DFT results

bare Al(111), ordered monolayer of the alkyne C10H18 (R-C≡CH → RCC* + ½ H2, R = octyl), 4.15 molecules per nm², 2 per cell by rev-vdW-DF2 (remark: this kind of calculation missed its lab check) => monolayer thickness (from the uncoated surface's top atom to the molecules', not counting H) 9.6 Å